Computed values

[r²SCAN+rVV10] HfInAgTe₃ in Cmcm: electron DOS mass mde = 0.85 m_0, effective conduction band density of states (300 K) = 2e+19 cm⁻³, splitting between the lowest and second-lowest conduction bands = 0.04 eV, effective mass of holes = 0.34 m_0, hole density-of-states effective mass = 0.37 m_0, effective DOS Nv (T = 300 K) = 5.6e+18 cm⁻³
[r²SCAN+rVV10] C₁₀H₈N₂O₂ in Pc: electron DOS mass mde = 7.1 m_0, effective conduction band density of states (300 K) = 4.8e+20 cm⁻³, splitting between the lowest and second-lowest conduction bands = 0.00 eV, effective mass of holes = 5.7 m_0, hole density-of-states effective mass = 9.1 m_0, effective DOS Nv (T = 300 K) = 6.9e+20 cm⁻³
[DFT (r2SCAN)] UCu₂Rb₂S₄ in C2/m: electron DOS mass mde = 9.8 m_0, effective conduction band density of states (300 K) = 7.7e+20 cm⁻³, spacing of the two lowest conduction bands in the spin channel of the CBM = 0.15 eV, effective mass of holes = 2.0 m_0, hole density-of-states effective mass = 5.2 m_0, effective DOS Nv (T = 300 K) = 3e+20 cm⁻³
[r²SCAN+rVV10] Rb2SiTeSe2 in C2/m: electron DOS mass mde = 0.92 m_0, effective conduction band density of states (300 K) = 2.2e+19 cm⁻³, splitting between the lowest and second-lowest conduction bands = 0.84 eV, effective mass of holes = 1.2 m_0, hole density-of-states effective mass = 1.2 m_0, effective DOS Nv (T = 300 K) = 3.2e+19 cm⁻³